Simulation summary

When dicobalt hexacarbonyl tert-butylacetylene adsorbed on Mo(110), with half a layer of O in threefold hollows (2×1) (coverage 0.55 × 10¹⁴ cm⁻², molecular state) is calculated with rev-vdW-DF2 (remark: at best metastable, as a reacted form is lower in r2SCAN+rVV10), the shortest bond from adsorbate C to surface Mo is 2.09 Å.